Rb2V3O8 (P4bm) by r2SCAN+U -> ρ 3.38 g cm⁻³, decomposition energy (negative if stable) -25 meV per atom
Ti5H (Cmmm) by r²SCAN -> ρ 4.49 g cm⁻³, decomposition energy (negative if stable) 78 meV per atom, E_coh per atom 4.35 eV atom⁻¹, density of states at the Fermi level 1.13 per eV per atom
Li2Mn3(BO3)3 (P1, triclinic) by r2SCAN+U -> ρ 3.34 g cm⁻³, decomposition energy (negative if stable) 65 meV per atom
Gd2Fe17C3 (R-3m, rhombohedral) by r²SCAN -> ρ 7.81 g cm⁻³, decomposition energy (negative if stable) 37 meV per atom, E_coh per atom 5.06 eV atom⁻¹, density of states at the Fermi level 0.50 per eV per atom
HfSe3 (P2_1/m, monoclinic) by r²SCAN -> ρ 7.04 g cm⁻³, decomposition energy (negative if stable) 1 meV per atom, E_coh per atom 4.67 eV atom⁻¹
AgAsS (Pnma, orthorhombic) by r²SCAN -> ρ 5.08 g cm⁻³, decomposition energy (negative if stable) 17 meV per atom, E_coh per atom 3.02 eV atom⁻¹
LiPbP3O9 (P-1, triclinic) by r2SCAN+rVV10 -> ρ 4.32 g cm⁻³, decomposition energy (negative if stable) 0 meV per atom, E_coh per atom 5.25 eV atom⁻¹
NaCd3O4 (Cmmm, orthorhombic) by r²SCAN -> ρ 6.92 g cm⁻³, decomposition energy (negative if stable) 47 meV per atom, E_coh per atom 3.15 eV atom⁻¹, density of states at the Fermi level 0.51 per eV per atom
Nb3Se5Br7 (P2_1/m, monoclinic) by r2SCAN+rVV10 -> ρ 5.03 g cm⁻³, decomposition energy (negative if stable) 10 meV per atom, E_coh per atom 3.87 eV atom⁻¹
YMn2Si2 (I4/mmm, tetragonal) by r²SCAN -> ρ 5.36 g cm⁻³, decomposition energy (negative if stable) -49 meV per atom, E_coh per atom 4.61 eV atom⁻¹, density of states at the Fermi level 0.38 per eV per atom; vs lab value: density 5.18 g/cm³ (ThCr2Si2 type, powder, 293 K, from lattice constants, neutron diffraction)
β-NaGaO2 by r2SCAN+rVV10 -> ρ 4.00 g cm⁻³, decomposition energy (negative if stable) 10 meV per atom, E_coh per atom 4.56 eV atom⁻¹; vs lab value: density 3.91 g/cm³ (β-NaFeO2 type)
orthorhombic GeS2 (Fdd2, orthorhombic) by r2SCAN+rVV10 -> ρ 2.99 g cm⁻³, decomposition energy (negative if stable) 6 meV per atom, E_coh per atom 3.80 eV atom⁻¹; vs lab value: density 2.94 g/cm³ (orthorhombic, 287 K); GeS2 (phase not stated): cohesive energy 3.63 eV per atom (heats of formation)
GeTe2 (I-42d, tetragonal) by r2SCAN+rVV10 -> ρ 5.36 g cm⁻³, decomposition energy (negative if stable) 25 meV per atom, E_coh per atom 3.04 eV atom⁻¹
Ti2AlSi3 (Amm2, orthorhombic) by PBEsol -> ρ 4.00 g cm⁻³, decomposition energy (negative if stable) 4 meV per atom, density of states at the Fermi level 0.35 per eV per atom
ordered AgCd0.5Zn1.5GaS4 (P1, triclinic) by r²SCAN -> ρ 4.50 g cm⁻³, decomposition energy (negative if stable) 8 meV per atom, E_coh per atom 3.31 eV atom⁻¹
SrGa2As2 (P2/m) by r²SCAN -> ρ 5.14 g cm⁻³, decomposition energy (negative if stable) -22 meV per atom, E_coh per atom 3.42 eV atom⁻¹; vs lab value: density 5.175 g/cm³ (monoclinic, 200 K, X-ray density)
La4ZnTe3 (Cmmm, orthorhombic) by r2SCAN+rVV10 -> ρ 6.31 g cm⁻³, decomposition energy (negative if stable) 28 meV per atom, E_coh per atom 4.70 eV atom⁻¹, density of states at the Fermi level 0.49 per eV per atom
Tl2Cu2SnTe4 (Ibam, orthorhombic) by r2SCAN+rVV10 -> ρ 7.26 g cm⁻³, decomposition energy (negative if stable) 54 meV per atom, E_coh per atom 3.13 eV atom⁻¹, density of states at the Fermi level 0.23 per eV per atom
CeCr2Si2C (P4/mmm, tetragonal) by r²SCAN -> ρ 6.06 g cm⁻³, decomposition energy (negative if stable) -36 meV per atom, E_coh per atom 5.09 eV atom⁻¹, density of states at the Fermi level 0.75 per eV per atom
NaAcS2 (I4_1/amd, tetragonal) by r²SCAN -> ρ 4.70 g cm⁻³, decomposition energy (negative if stable) -31 meV per atom, E_coh per atom 4.74 eV atom⁻¹
Cr2SnTeO8 (Cmmm, orthorhombic) by r2SCAN+U -> ρ 6.09 g cm⁻³, decomposition energy (negative if stable) 44 meV per atom
BaLaGaO4 (P2_12_12_1, orthorhombic) by r²SCAN -> ρ 6.33 g cm⁻³, decomposition energy (negative if stable) -19 meV per atom, E_coh per atom 5.87 eV atom⁻¹
SiC4N4H10 (P2_1, monoclinic) by r²SCAN -> ρ 1.14 g cm⁻³, decomposition energy (negative if stable) 288 meV per atom, E_coh per atom 4.18 eV atom⁻¹
brannerite-type ZnV2O6 by r²SCAN -> ρ 4.36 g cm⁻³, decomposition energy (negative if stable) 5 meV per atom, E_coh per atom 5.43 eV atom⁻¹; vs lab value: ZnV2O6 (C2): density 4350 kg/m³, or 4.35 g/cm³